{"formula": "diamond cubic Si", "case": "Re_Si, charge 0, spin 1/2, about D2d symmetry, nucleus: Si with 4 Si at 2.35 to 2.36 Å, 4.51 Å from the atom with the most spin, mean of 8 alike", "xc": "DD-PBE0 on HSE06 geometries", "remark": "a mean over unlike nuclei or directions; the isotropic part lacks core polarization", "isotropic HFCC of ²⁹Si [MHz]": 1.00, "²⁹Si anisotropic HFCC A_aniso (A∥ = A_iso + 2A_aniso) [MHz]": -0.27}
{"formula": "alpha-quartz SiO2", "case": "Mg_Si–B_Si complex, charge 0, spin 1/2, about C1 symmetry, nucleus: Si with 4 O at 1.59 to 1.72 Å, 2.43 Å from the atom with the most spin", "xc": "r²SCAN on HSE06 geometries", "remark": "the isotropic part lacks core polarization", "isotropic HFCC of ²⁹Si [MHz]": 15.0, "²⁹Si anisotropic HFCC A_aniso (A∥ = A_iso + 2A_aniso) [MHz]": -0.59}